Simulation summary

Within DD-PBE0 on HSE06 geometries, Li at an interstitial site (Li_i) in m-HfO2 (charge 0, spin 1/2, about C1 symmetry, nucleus: Hf with 7 O at 2.07 to 2.25 Å, 3.22 Å from the atom with the most spin) (remark: hardly checked against measurements for such a metal; this charge is never the stable one; the orbital term is left out, and may be large; the isotropic part lacks core polarization) is found to have an isotropic ¹⁷⁷Hf hyperfine coupling a of -16.9 MHz and an axial ¹⁷⁷Hf hyperfine coupling b (A∥ = a + 2b) of 5.75 MHz.
O-site F (F_O) in HfZrO4 in Pc (polar orthorhombic phase, Hf and Zr in alternate (001) planes, charge 0, spin 1/2, on the O site with 1 Hf and 2 Zr at a mean 2.11 Å, about C1 symmetry, nucleus: Hf with 7 O at 2.05 to 2.25 Å, 3.25 Å from the atom with the most spin) was studied in PBEsol on HSE06 geometries (remark: hardly checked against measurements for such a metal; the isotropic part lacks core polarization), where its isotropic ¹⁷⁷Hf hyperfine coupling a equals -4.33 MHz and its axial ¹⁷⁷Hf hyperfine coupling b (A∥ = a + 2b) equals 3.02 MHz.